Computed values

At the r2SCAN level, a Ga atom (bonded to 4 O; 3.76 Å from the defect) at interstitial H (charge -1; as a hydroxyl; nearest metals Ga at 2.4 Å, Ga at 2.5 Å, Ga at 2.6 Å, Ga at 3.1 Å and Ga at 3.2 Å) in amorphous Ga-Zn mixed oxide with a molar Ga-to-Zn ratio of 5:1 (remark: such values missed their lab check; a learned potential made the glass; metals trap two of the electrons; includes a lasting rearrangement of the glass) shows a ⁷¹Ga quadrupole coupling constant (C_Q) of -17.4 MHz and an asymmetry ηQ of the quadrupole coupling tensor of 0.86.
At the LAK on r2SCAN geometries level, a Ga atom (bonded to 5 O at 1.84 to 2.07 Å) in amorphous In-Ga mixed oxide with a molar In-to-Ga ratio of 1:2 (no defects, quench #5) (remark: such values missed their lab check; a learned potential made the glass; the sign means little, as η is near 1) shows a ⁷¹Ga quadrupole coupling constant (C_Q) of -15.5 MHz.
According to r2SCAN, a Ga atom (bonded to 5 O; to 4 O without the defect; 2.63 Å from the defect) at interstitial H (charge +1; as a hydroxyl; nearest metals Ga at 2.5 Å, Ga at 2.6 Å, In at 2.8 Å, Ga at 2.8 Å and Ga at 2.8 Å) in amorphous In-Ga oxide (In:Ga = 1:5) (remark: such values missed their lab check; a learned potential made the glass; includes a lasting rearrangement of the glass) has a ⁷¹Ga quadrupole coupling constant (C_Q) of 26.0 MHz and an asymmetry ηQ of the quadrupole coupling tensor of 0.50.
At the HSE06 on r2SCAN geometries level, a Ga atom (neighbours O at 1.82, 1.87 and 1.88 Å; H at 1.54 Å; nearest metal Ga at 2.72 Å; 1.54 Å from the defect) at an O vacancy with one H 3.5 Å away (charge -1; as H on metal; the missing O was bonded to 2 Ga and 1 Zn; the metals nearest to the vacant site are Ga at 1.3 Å, Ga at 1.8 Å, Zn at 2.1 Å, Ga at 3.2 Å and Ga at 3.5 Å) in amorphous Ga-Zn mixed oxide with a molar Ga-to-Zn ratio of 2:1 (remark: such values missed their lab check; a learned potential made the glass; metals trap two of the electrons) shows a ⁷¹Ga quadrupole coupling constant (C_Q) of -26.7 MHz and an asymmetry ηQ of the quadrupole coupling tensor of 0.30.
According to LAK on r2SCAN geometries, a Ga atom (bonded to 4 O at 1.79 to 1.89 Å) (the lower in coupling of 2 such) in amorphous In-Ga mixed oxide with a molar In-to-Ga ratio of 1:1 (no defects, quench #5) (remark: such values missed their lab check; a learned potential made the glass) has a ⁷¹Ga quadrupole coupling constant (C_Q) of -20.7 MHz.
At the LAK on r2SCAN geometries level, a Ga atom (bonded to 5 O; 3.98 Å from the defect) at interstitial H (charge +1; as a hydroxyl; nearest metals In at 2.6 Å, In at 2.6 Å, In at 2.6 Å, In at 2.8 Å and In at 3.2 Å) in amorphous In-Ga mixed oxide with a molar In-to-Ga ratio of 3:1 (remark: such values missed their lab check; a learned potential made the glass; includes a lasting rearrangement of the glass) shows a ⁷¹Ga quadrupole coupling constant (C_Q) of 21.9 MHz.
At the r2SCAN with semicore states level, a Ga atom (bonded to 4 O at 1.82 to 1.95 Å) in amorphous Ga-Zn mixed oxide with a molar Ga-to-Zn ratio of 1:2 (no defects, quench #6) (remark: such values missed their lab check; a learned potential made the glass) shows a ⁷¹Ga quadrupole coupling constant (C_Q) of 24.0 MHz.
At the LAK on r2SCAN geometries level, a Ga atom (bonded to 5 O at 1.87 to 2.09 Å) in In-Ga-Zn oxide (amorphous, 1:4:1 metal atomic ratio) (no defects, quench #5) (remark: such values missed their lab check; a learned potential made the glass) shows a ⁷¹Ga quadrupole coupling constant (C_Q) of -25.3 MHz.
At the HSE06 on r2SCAN geometries level, a Ga atom (bonded to 4 O; 3.95 Å from the defect) at interstitial H (charge -1; as H on metal; nearest metals Ga at 1.7 Å, Ga at 1.8 Å, Ga at 2.6 Å, Ga at 2.9 Å and Ga at 3.2 Å) in Ga₂O₃ with an amorphous structure (remark: such values missed their lab check; a learned potential made the glass; usually not the lowest form at this charge; the sign means little, as η is near 1) shows a ⁷¹Ga quadrupole coupling constant (C_Q) of 20.9 MHz.
At the LAK on r2SCAN geometries level, a Ga atom (bonded to 4 O at 1.80 to 1.89 Å) (the lower in coupling of 2 such) in amorphous In-Ga mixed oxide with a molar In-to-Ga ratio of 2:1 (no defects, quench #6) (remark: such values missed their lab check; a learned potential made the glass) shows a ⁷¹Ga quadrupole coupling constant (C_Q) of 16.7 MHz.
According to r2SCAN, a Ga atom (bonded to 5 O; 3.81 Å from the defect) at an O vacancy holding two H (charge 0; as two H on metals; the missing O was bonded to 2 In and 1 Ga; nearest metals Ga at 2.0 Å, In at 2.0 Å, In at 2.2 Å, Ga at 3.2 Å and Ga at 3.4 Å) in In-Ga-Zn oxide (amorphous, 3:2:1 metal atomic ratio) (remark: such values missed their lab check; a learned potential made the glass) has a ⁷¹Ga quadrupole coupling constant (C_Q) of 17.8 MHz and an asymmetry ηQ of the quadrupole coupling tensor of 0.82.
At the HSE06 on r2SCAN geometries level, a Ga atom (bonded to 4 O; 3.01 Å from the defect) at interstitial H (charge -1; as H on metal; nearest metals Ga at 1.6 Å, Ga at 2.3 Å, Ga at 2.5 Å, Ga at 2.7 Å and Ga at 3.0 Å) in amorphous In-Ga-Zn oxide (In:Ga:Zn = 2:3:1) (remark: such values missed their lab check; a learned potential made the glass; usually not the lowest form at this charge; the sign means little, as η is near 1) shows a ⁷¹Ga quadrupole coupling constant (C_Q) of 8.5 MHz.
At the LAK on r2SCAN geometries level, a Ga atom (bonded to 4 O and 1 H; to 4 O without the defect; 1.79 Å from the defect) at an O vacancy holding two H (charge 0; as two H on metals; the missing O was bonded to 1 Ga and 3 Zn; nearest metals Zn at 1.7 Å, Zn at 2.0 Å, Ga at 2.3 Å, Zn at 2.9 Å and Ga at 3.2 Å) in In-Ga-Zn oxide (amorphous, 1:3:2 metal atomic ratio) (remark: such values missed their lab check; a learned potential made the glass) shows a ⁷¹Ga quadrupole coupling constant (C_Q) of -20.5 MHz.
At the r2SCAN level, a Ga atom (bonded to 4 O; 2.70 Å from the defect) at interstitial H (charge -1; as a hydroxyl; nearest metals Zn at 2.2 Å, Zn at 2.5 Å, Ga at 2.7 Å, Ga at 2.8 Å and Ga at 3.0 Å) in amorphous Ga-Zn mixed oxide with a molar Ga-to-Zn ratio of 1:1 (remark: such values missed their lab check; a learned potential made the glass; metals trap two of the electrons; the sign means little, as η is near 1) shows a ⁷¹Ga quadrupole coupling constant (C_Q) of 11.6 MHz and an asymmetry ηQ of the quadrupole coupling tensor of 0.99.
According to r2SCAN, a Ga atom (bonded to 4 O; 3.82 Å from the defect) at an O vacancy (charge +2; the missing O was bonded to 1 In, 1 Ga and 2 Zn; nearest metals Zn at 1.9 Å, Ga at 2.2 Å, In at 2.6 Å, Zn at 2.7 Å and Zn at 3.0 Å) in underdense amorphous InGaZnO₄ of density 4.75 g/cm³ (remark: such values missed their lab check; a learned potential made the glass; includes a lasting rearrangement of the glass) has a ⁷¹Ga quadrupole coupling constant (C_Q) of -13.4 MHz and an asymmetry ηQ of the quadrupole coupling tensor of 0.52.
According to r2SCAN, a Ga atom (bonded to 4 O; 3.57 Å from the defect) at an O vacancy with one H 2.9 Å away (charge -1; as H on metal; the missing O was bonded to 2 In, 1 Ga and 1 Zn; the metals nearest to the vacant site are Ga at 1.6 Å, In at 1.9 Å, Zn at 2.3 Å, In at 2.3 Å and Zn at 3.0 Å) in In-Ga-Zn oxide (amorphous, 2:1:1 metal atomic ratio) (remark: such values missed their lab check; a learned potential made the glass; it may ionize in a larger cell; metals trap two of the electrons, and in HSE06 such forms are almost never as stable as charge +1) has a ⁷¹Ga quadrupole coupling constant (C_Q) of -23.0 MHz and an asymmetry ηQ of the quadrupole coupling tensor of 0.76.
At the r2SCAN level, a Ga atom (bonded to 4 O; 3.96 Å from the defect) at an O vacancy (charge 0; the missing O was bonded to 1 In, 1 Ga and 1 Zn; nearest metals Ga at 1.7 Å, Zn at 1.7 Å, In at 2.9 Å, Ga at 3.1 Å and Ga at 3.2 Å) in In-Ga-Zn oxide (amorphous, 1:2:1 metal atomic ratio) (remark: such values missed their lab check; a learned potential made the glass; includes a lasting rearrangement of the glass; the sign means little, as η is near 1) shows a ⁷¹Ga quadrupole coupling constant (C_Q) of -10.1 MHz and an asymmetry ηQ of the quadrupole coupling tensor of 0.94.